Computed values

Q: What does DFT-HSE06 give for a single-atom In adsorbate on free-standing penta-PdSe2 monolayer (remark: such values missed their lab check)?
A: The ε(+/0) − Ev is 1.27 eV, the Ec − ε(+/0) is 0.94 eV, the (+1/0) transition level referenced to vacuum is -4.71 eV, the ε(0/-) − Ev is 1.81 eV, the Ec − ε(0/-) is 0.40 eV and the (0/-1) transition level referenced to vacuum is -4.17 eV.

Task: estimate the DFT-r2SCAN result for a Zn atom (bonded to 4 O; 3.17 Å from the defect) at an O vacancy (charge 0; the missing O was bonded to 1 Ga and 3 Zn; nearest metals Zn at 1.2 Å, Ga at 1.4 Å, Zn at 3.0 Å, Zn at 3.2 Å and Ga at 3.2 Å) in amorphous multicomponent oxide with In, Ga and Zn cations in a mole ratio of 1:3:2 (remark: not checked against measurements; a learned potential made the glass; includes a lasting rearrangement of the glass; with the core hole its sign may differ).
Answer: initial-state Zn 1s core-level binding energy shift relative to the Zn average in the defect-free film 0.26 eV and ΔEB(Zn 1s, initial state) with respect to the same site in the defect-free cell 0.28 eV

Q: What does r2SCAN+rVV10 give for layered hexagonal ZnO co-doped with 4.17 cat% Li and 4.17 cat% Sc, held flat (stress-free, one quasi-random Zn44Li2Sc2O48 cell)?
A: The cell volume normalised by the number of cation sites is 22.47 Å³ and the unit-cell c/a ratio is 1.300.

Task: estimate the rev-vdW-DF2 result for the reaction AlCl3* → AlCl2* + Cl* on Al-terminated θ-CuAl2(001) precovered with 1.1 iPr-amd per nm² (1.83 nm² cell, iPr-amd: N,N'-diisopropylacetamidinate).
Answer: length of the breaking Al-Cl bond in the transition state 2.80 Å, rigid-slab imaginary frequency at the first-order saddle point, given as a positive number 106 cm⁻¹, net Bader charge of the adsorbate at the transition state -1.36 e and zero-point energy contribution to the forward activation barrier -0.02 eV

Task: estimate the transition-state theory on r2SCAN+rVV10 result for the reaction O-Si(SiCl3)Cl2* + iPrOH → O-Si(SiCl3)Cl(OiPr)* + HCl (co-reactant's ligand exchange; following O-H* + Si2Cl6 → O-Si(SiCl3)Cl2* + HCl; the grafted Si is bonded to one O of the surface; SiCl3 = trichlorosilyl) on (101)-oriented alpha-cristobalite SiO2 with a silanol number of 4.9 OH/nm2 (all single silanols) (1.63 nm² cell) (remark: this method missed its lab check on barriers; a higher saddle may lie on the way).
Answer: log10(k/s⁻¹) from the adsorbed state at 300 °C 6.5 and log10(k/s⁻¹) from the adsorbed state at 400 °C 7.3

Task: estimate the r2SCAN-D4/SMD//B3LYP-D4 result for the breaking of the Y-O bond in a cluster model of Y2O3, YF2(H2O)-OY(OH)2(H2O), by aqueous H2O2 along a pathway that preserves the latter's O-O bond (3 further explicit waters, etchant at 1 mol/L, a second alternative to the lowest path found, a path on which the metal first binds the new group) (remark: this method missed its lab check; the metal has fewer neighbors than in many solids, so may react far more easily than its film; the metal may hold too few waters; ωB97M-V's barriers on metals are below measured ones; forms with a further bridge, which can be much lower, were left out).
Answer: overall free-energy barrier ΔG‡ (25 °C, largest climb from the reactants or any earlier minimum) 38.8 kJ/mol

Task: estimate the RPBE on rescaled r2SCAN geometries result for a free-standing 0.23 nm thick (100) film of ZrN (Fm-3m) (1 atomic layer, 300 K, current along [001]) (remark: not checked against measurements; functionals differ widely on its moments).
Answer: ballistic conductance per unit width for a Fermi level shift of -0.2 eV 2.67 G₀/nm, ballistic conductance per unit width for a Fermi level shift of -0.1 eV 3.15 G₀/nm, ballistic conductance per unit width for a Fermi level shift of +0.1 eV 3.60 G₀/nm and ballistic conductance per unit width for a Fermi level shift of +0.2 eV 4.09 G₀/nm

Task: estimate the RPBE//rev-vdW-DF2 result for MoF6* → MoF5* + F* on Mo-precovered, Si-terminated tetragonal MoSi2(112) (19.4 Mo/nm²) (1.24 nm² cell) (remark: it binds differently on the clean surface; the clean surface's value is doubtful; further bonds break past the saddle).
Answer: change in apparent activation energy relative to the clean surface, both measured from the gas phase -2.38 eV

Q: What does r2SCAN + T-matrix and Boltzmann transport give for As on N's site in β-Si3N4 (P63/m) (6h N site, charge -2, As relaxed off the site, no free-carrier scattering, 1e20 defects/cm³, averaged over directions) (remark: this method missed its lab check on dopants that give free carriers; the defect's scattering is probably a little low; may not be converged in the phonon mesh; this method makes the pure crystal's conductivity far too high)?
A: The κ_lat at 300 K with boundary scattering (L = 20 nm) is 14.6 W m⁻¹ K⁻¹, the κ_lat at 300 K with boundary scattering (L = 100 nm) is 24.1 W m⁻¹ K⁻¹ and the κ_lat at 300 K with boundary scattering (L = 1000 nm) is 37.4 W m⁻¹ K⁻¹.

Task: estimate the r2SCAN+rVV10 result for the reaction Si2H6(g) → SiH3* + SiH3* (dissociative adsorption; SiH3 goes to the Ga atom and SiH3 to the P atom) at the two atoms of one dimer (bare Ga and bare P) on clean GaP(001)-(2×4) mixed-dimer reconstruction (2.36 nm² cell) (remark: the path's product lies well above the lowest).
Answer: ZPE correction to the reaction energy, separated reactants to product -0.04 eV

Task: estimate the RPBE on r2SCAN geometries result for the recoil ejection of S from the surface of initially adsorbate-free Cu(110) slab with S added at an areal density of 16.7 nm⁻² (kick along the outward normal to the S atom, which has 4 S-Cu bonds to the surface and is outermost, 0.72 nm² cell at 0 K) (remark: the same calculation in r2SCAN missed its lab check on differences between elements' cohesive energies).
Answer: frozen-geometry removal energy E_rem of neutral S 4.25 eV

Task: estimate the r2SCAN+rVV10 result for the reaction Si-O + H2 → Si-H + H-O of one molecule with one Si-O bond in amorphous Si44O66 cell representing SiOₓ at x = 1.5 (at one 1.65 Å bond picked for a low product, with the attacked Si bonded to 2 O and 2 Si, and the leaving O to 2 Si at an angle of 153° to the bond) (remark: the glass is a bond-switching model).
Answer: zero-point contribution to the precursor-state energy (referenced to the gas-phase molecule and pristine glass) 0.10 eV, ΔZPE‡ relative to the separated gas molecule and glass host 0.10 eV and ZPE correction to ΔE_rxn (relative to the separated gas molecule and glass) 0.23 eV

Task: estimate the r2SCAN-D4/SMD//B3LYP-D4 result for the aqueous cleavage of the In-Sb bond of In(OH)2(H2O)-SbH2 (a cluster model of InSb) by HBr (3 further explicit waters, etchant at 1 mol/L, its parts already together, a path on which the metal first binds the new group) (remark: this method missed its lab check; the metal has fewer neighbors than in many solids, so may react far more easily than its film; the metal may hold too few waters; ωB97M-V's barriers on metals are below measured ones).
Answer: overall free-energy barrier ΔG‡ (25 °C, largest climb from the reactants or any earlier minimum) 125.5 kJ/mol and log10 of the Eyring rate constant per bond (s⁻¹) at 25 °C and 1 M preassociated etchant -9.2

Task: estimate the HISS result for the point defect Co_Si in beta-SiC (net spin 0 μB at charge +1 and 1 μB at charge 0) (remark: such values missed their lab check).
Answer: reorganization energy in charge state +1, from the optimized geometry of charge state 0 0.30 eV, SHR in charge state +1, from the geometry of charge state 0 4.7, 1D effective phonon energy ħΩ, charge +1, +1/0 CCD 56 meV, reorganization energy in charge state 0, from the optimized geometry of charge state +1 0.32 eV, SHR in charge state 0, from the geometry of charge state +1 4.7 and 1D effective phonon energy ħΩ, charge 0, +1/0 CCD 60 meV

Task: estimate the r2SCAN-D4/SMD//B3LYP-D4 result for the HF/H3O⁺-driven Si-O bond-breaking step of SiF2-O within the strained SiO2 model ring SiF2O(SiH2O), in water (3 further explicit waters, etchant at 1 mol/L, its parts already together, associative path) (remark: this method missed its lab check).
Answer: complexation free energy at 25 °C (reactant complex minus separated reactants) 32.2 kJ/mol, ΔG of the adduct intermediate with respect to the separate reactants at 25 °C -41.9 kJ/mol and Gibbs free energy of the product complex relative to the separated reactants at 25 °C -100.9 kJ/mol

Q: What does DFT-r2SCAN give for In on Hf's site near the interface of amorphous HfO2 on amorphous In3GaZn2O8 (0.0 Å into the amorphous In3GaZn2O8 from interface 1, at a site bonded to 6 O, Fermi level at the VBM of amorphous In3GaZn2O8, against tetragonal In and hcp Hf) (remark: one site in one model; not checked against measurements)?
A: The defect formation energy in charge state +1 is 6.81 eV, the defect formation energy in charge state 0 is 7.28 eV and the defect formation energy in charge state -1 is 7.28 eV.